r2SCAN+rVV10 predicts that byströmite (magnesium antimonate) has a bulk modulus K of 192 GPa.
r²SCAN predicts that BaAg2Al3 in P6/mmm has a bulk modulus K of 68 GPa.
r²SCAN gives Sc3O in P6322 a largest site-resolved magnetic moment of 0.21 μB, a saturation magnetisation μ_0M_s of 0.00 T, a spin polarization ratio at the Fermi energy (absolute value) of 0.00 % and an energy change from FM to the most stable non-FM ordering of -5 meV per magnetic atom.
r2SCAN+rVV10 gives the Bi$_{4}$Te$_{5}$S (100) surface in Cm, #8 a surface energy σ of 0.15 J m⁻².
r²SCAN gives Au$_{9}$Hf in C2/m, #12 a density of 18.25 g/cm³, a decomposition energy (negative if stable) of 19 meV/atom, a cohesive energy per atom of 3.91 eV atom⁻¹ and a Fermi-level density of states of 0.34 per eV per atom.
HSE gives RbGaO2 in Pbca a theoretical energy band gap of 4.84 eV.
HSEsol predicts that SnMg$_{3}$Tl$_{24}$Cl$_{32}$ in Pm-3m, #221 has a ΔE$_{f}$ of -1.17 eV atom⁻¹.
the study of adsorption in HSE06 (starting from r2SCAN+rVV10's structures) gives the GaCu$_{2}$Y$_{3}$ (11-20) surface in P-3m1, #164 a ΔE_H* (HSE06) of -0.992 eV.
r²SCAN predicts that ABW-type AlRbSiO$_{4}$ has an electronic dielectric permittivity ε$_{el}$ (r2SCAN meta-GGA) of 2.39.
DD-r2SCANH with spin-orbit coupling gives Al$_{24}$Sc$_{7}$BiN$_{32}$ in Cmm2, #35 a theoretical energy band gap of 1.84 eV.
r²SCAN predicts that the (211) surface of TiGe in Pnma has a WF of 4.12 eV.
r2SCAN+rVV10 predicts that GaGeSb in P-3m1, #164 has a ΔE$_{f}$ of -0.05 eV atom⁻¹.
r²SCAN predicts that the Ag$_{2}$BaGe$_{2}$ (110) surface in I4/mmm, #139 has a surface energy σ of 0.76 J m⁻².
r2SCAN+rVV10 predicts that La4GeAsTe2 in P2/m has a modulus of rigidity (G) of 36 GPa and a Young modulus of 91 GPa.
r²SCAN predicts that InMo3Te3 in P63/m has a cell volume per atom of 26.2 Å^3/atom.
r²SCAN predicts that Cd$_{4}$LaCa in Imm2, #44 has a net spin moment of 0.00 μB/atom.
r²SCAN predicts that ZnCd$_{2}$MgSe$_{4}$ in I-4, #82 has a cell volume per atom of 26.5 Å^3/atom.
r²SCAN predicts that the (116) surface of Cu10Hg3Cd2Sn5S20 in C2 has a surface energy σ of 0.47 J m⁻².
r2SCAN+rVV10 gives the Ta$_{3}$ScO$_{9}$ (10-1) surface in C2/c, #15 an EA (semi-local DFT) of 3.55 eV and an ionization potential (semilocal DFT) of 7.86 eV.
the study of doping limits (r2SCAN+rVV10, against HSE06's band edges) predicts that Cd$_{5}$TeS$_{4}$ in I-4, #82 has a p-type Fermi-level pinning energy above the valence-band maximum of 0.07 eV and an n-type dopability limit below the conduction-band minimum (CBM) of -0.72 eV.
a search for surface states (r2SCAN+rVV10) predicts that stannite ZnCu$_{2}$SiTe$_{4}$ (remark: may differ on a face or cut of like energy; a narrow gap among heavy atoms, without spin-orbit coupling) has a theoretical in-gap extent of unoccupied surface states below the bulk CBM of 0.00 eV, a theoretical in-gap extent of occupied surface states above the bulk VBM of 0.00 eV and a theoretical total in-gap energy width of surface states of 0.00 eV.
HSE gives CaSm2Mo4O16 in C2/c a ΔE$_{f}$ of -2.50 eV atom⁻¹.
r2SCAN+rVV10 gives the (114) surface of CdIn$_{2}$Se$_{4}$ (cadmium indium selenide) in I-42m, #121 a surface energy σ of 0.61 J m⁻².
r²SCAN gives MgTi4N5 in I4/m a density of 5.00 g/cm³, a decomposition energy (negative if stable) of -2 meV/atom, a cohesive energy per atom of 6.25 eV atom⁻¹ and a Fermi-level density of states of 0.26 per eV per atom.
r²SCAN predicts that BiRh$_{36}$Ni$_{23}$La$_{12}$ in P-6m2, #187 has a cell volume per atom of 16.2 Å^3/atom.
r2SCAN+rVV10 predicts that Nb2Pd3Se8 in Pbam has a density of 6.50 g/cm³, a decomposition energy (negative if stable) of -37 meV/atom and a cohesive energy per atom of 4.45 eV atom⁻¹.
r²SCAN gives the beryllium interstitial (Be$_\text{i}$) in Ni$_{3}$Si (trinickel silicide) in Pm-3m, #221 (remark: with a doubt in its output) a Be–host binding energy for a single guest atom of -2.51 eV.
HSE predicts that Zn$_{3}$CdO$_{4}$ in Pmn2$_{1}$, #31 has a cell volume per atom of 12.9 Å^3/atom.
r2SCANh predicts that RuCo$_{8}$Ge$_{8}$Te$_{7}$ in P1, #1 has a largest site-resolved magnetic moment of 1.48 μB and a saturation magnetisation μ_0M_s of 0.00 T.
r²SCAN gives KCdZn$_{2}$B$_{2}$O$_{6}$F in P-31c, #163 a density of 4.21 g/cm³, a decomposition energy (negative if stable) of -15 meV/atom and a cohesive energy per atom of 4.90 eV atom⁻¹.
BEEF-vdW, on RPBE's structures gives the Fe$_{4}$NbTi$_{5}$ (001) surface in P4/mmm, #123 a BEEF-vdW hydrogen adsorption energy E$_{ads}$ of -0.74 eV, a BEEF-vdW-computed energy of adsorption for OH of -2.07 eV and a BEEF-vdW adsorption energy difference E$_{ads}$(H) − E$_{ads}$(OH) of 1.33 eV.
r²SCAN gives WNa$_{6}$N$_{4}$ in P4$_{2}$/nmc, #137 a ΔE$_{f}$ of -0.44 eV atom⁻¹.